Pb at the Li position (next to 4 Li and 4 Si) in cubic Li2ZnSi [F-43m, cubic] (1/16 substitution) was studied in DFT-r2SCAN, where its lattice constant a equals 6.141 Å, its mean distance from the doped site to its 8 nearest neighbours equals 2.800 Å and its change in volume per atom equals 7.230 %.
Sn at the Sb position in monoclinic Na2ScSbTe4 [P2/m, monoclinic] (1/4 substitution) was studied in DFT-r2SCAN, where its lattice constant a equals 7.546 Å, its lattice constant b equals 4.307 Å, its lattice constant c equals 7.881 Å, its mean distance from the doped site to its 6 nearest neighbours equals 3.065 Å and its change in volume per atom equals -0.189 %.
Within DFT-PBEsol, rhombohedral Ti4Co3Pd [R-3m, rhombohedral] is found to have a lattice constant a of 4.232 Å, a lattice constant c of 20.70 Å, a density of 7.366 g/cm³, a mean distance to the nearest neighbour of 2.500 Å and a shortest distance between two atoms of 2.472 Å.
Within DFT-r2SCAN, C at the B position in tetragonal Sc2Rh5AlB2 [P4/mbm, tetragonal] (1/8 substitution) is found to have a lattice constant a of 9.255 Å, a lattice constant c of 3.050 Å, a mean distance from the doped site to its 6 nearest neighbours of 2.167 Å and a change in volume per atom of -0.188 %.
Within DFT-r2SCAN, Ta at the Zr position (site 2 of 5) in trigonal ordered Hf0.375Zr0.625N [P3m1, trigonal] (doped with 20% tantalum) is found to have a lattice constant a of 3.138 Å, a lattice constant c of 21.92 Å, a mean distance from the doped site to its 6 nearest neighbours of 2.232 Å and a change in volume per atom of -1.769 %.
rhombohedral W2PtAl3 [R-3m, rhombohedral] was studied in DFT-r2SCAN, where its lattice constant a equals 5.085 Å, its lattice constant c equals 11.76 Å, its density equals 12.18 g/cm³, its mean distance to the nearest neighbour equals 2.545 Å and its mean distance from W to its 16 nearest neighbours equals 2.961 Å.
Zr at the La position in cubic Rb2LaOsO6 [Fm-3m, cubic] (1/4 substitution) was studied in DFT-r2SCAN, where its lattice constant a equals 8.481 Å, its mean distance from the doped site to its 6 nearest neighbours equals 2.239 Å and its change in volume per atom equals -3.017 %.
Within r2SCAN+D3(BJ), S at the Cl position in rhombohedral RhTe6Cl3 [R-3c, rhombohedral] (1/12 substitution) is found to have a lattice constant a of 14.35 Å, a lattice constant c of 9.746 Å, a mean distance from the doped site to its 2 nearest neighbours of 2.504 Å and a change in volume per atom of -0.588 %.